Ni2AgInSb (P3m1); MACE-MPA-0 (machine-learned potential); bulk modulus B: 91 GPa